DFT results

Pd2La (Cmcm) by DFT (r2SCAN) => shear modulus 26 GPa, Young's modulus 73 GPa